First-principles data

## one Ne atom on free-standing monolayer 1T-HfS2 with one S vacancy in the upper face
rev-vdW-DF2 on r2SCAN+rVV10 geometries results
remark: r2SCAN+rVV10 missed its lab check on the few such cases measured
adsorption energy (in its physisorption well on the upper side, negative if bound): -0.060 eV
adsorption energy (in its physisorption well on the way out below, negative if bound): -0.037 eV

## atomic C on the Si-terminated tetragonal WSi2(112) surface, 1.2 C atoms per nm², energetically preferred site
BEEF-vdW on rescaled rev-vdW-DF2 geometries results
remark: the same calculation in rev-vdW-DF2 missed its lab check on pure metals
E_ad for CH4(g) → C(ad) + 2 H2(g) (E_ad < 0 exothermic): 2.17 eV

## AlCl3 adsorbed on GaN(10-10) with one OH on each top Ga and one H on each top N, 1.01 intact molecules per nm²
ωB97M-V//r2SCAN+rVV10 results
remark: not checked against measurements; at best metastable, as a reacted form is lower in r2SCAN+rVV10
E(adsorbate/surface) − E(surface) − ½E(Al2Cl6): -1.71 eV

## pristine freestanding hexagonal SiO2 bilayer with one O2 molecule on it
RPBE-D3(0) on r2SCAN+rVV10 geometries results
remark: r2SCAN+rVV10 missed its lab check on the few such cases measured
E_ads (physisorption, negative = bound): -0.099 eV
energy at the in-pore minimum relative to the free gas: 0.063 eV

## surface-bound O atom on the Si-terminated NbSi2(10-12) slab, 1.0 O atoms per nm², energetically preferred site
r2SCAN+rVV10 on rescaled rev-vdW-DF2 geometries results
remark: the same calculation in rev-vdW-DF2 missed its lab check on pure metals
formation energy of adsorbed O from H2O(g) with H2(g) as by-product (negative means exothermic): -1.60 eV

## Al(CH3)3 on mono-H-terminated Ge(100)-2×1 (one H per dimer atom), 0.78 intact molecules per nm²
RPBE-D3//r2SCAN+rVV10 results
remark: not checked against measurements
adsorption energy referenced to half a gas-phase Al2Me6 dimer: -0.09 eV

## clean InP(001) with the (2×4) mixed-dimer reconstruction, reaction GaCH3(g) → GaCH3* (adsorption of a growth species), surface cell area 2.77 nm²
ωB97M-V//r2SCAN+rVV10 results
remark: not checked against measurements; a bond of the slab itself opens
adsorbate binding energy E_b (negative if bound): -1.72 eV

## AlMe3 adsorbed on chlorinated rutile TiO2(110), with 2.6 terminal Cl and 2.6 bridging Cl per nm², 0.87 intact molecules per nm²
ωB97M-V//r2SCAN+rVV10 results
remark: not checked against measurements; depends on the slab's thickness; at best metastable, as a reacted form is lower in r2SCAN+rVV10
adsorption energy referenced to half a gas-phase Al2Me6 dimer: -0.80 eV

## atomic F on the Ru(0001) surface, 1.7 F atoms/nm², most stable site
RPBE on rescaled rev-vdW-DF2 geometries results
remark: the same calculation in rev-vdW-DF2 missed its lab check on pure metals
adsorption energy (F taken from gaseous HF minus ½ H2, negative if exothermic): -0.13 eV

## one CO2 molecule on free-standing monolayer h-BN with a ten-atom hole (two fused rings) whose 8 rim atoms each carry one H, the relaxed defect's two sides differ, and one is called the upper
HSE06-D3(BJ) on r2SCAN+rVV10 geometries results
remark: r2SCAN+rVV10 missed its lab check on the few such cases measured
adsorption energy (in its physisorption well on the upper side, negative if bound): -0.174 eV

## clean NiAl(110) with adsorbed BH3, 1.08 intact molecules per nm²
r2SCAN+rVV10 results
remark: this method missed its lab check
E(adsorbate/surface) − E(surface) − ½E(B2H6): -0.78 eV

## AlMe2Cl adsorbed on bare bixbyite Y2O3(111), 0.52 intact molecules per nm²
r2SCAN+rVV10 results
remark: not checked against measurements; partly dissociated, with a bond stretched by over 18%
adsorption energy referenced to half a gas-phase [AlMe2Cl]2 molecule: -2.88 eV